- Cd2HgPoTe2 in P3m1: r²SCAN with spin-orbit coupling band gap by r2SCAN with spin-orbit coupling 0.00 eV
- Ge3SeS2 in P2_1/m: r²SCAN with spin-orbit coupling band gap by r2SCAN with spin-orbit coupling 0.00 eV
- AuAgSe in Fddd: r²SCAN with spin-orbit coupling band gap by r2SCAN with spin-orbit coupling 0.00 eV
- LiSr2AlSi2 in Ibam: r²SCAN with spin-orbit coupling band gap by r2SCAN with spin-orbit coupling 0.00 eV
- SnFeW in F-43m: r²SCAN with spin-orbit coupling band gap by r2SCAN with spin-orbit coupling 0.39 eV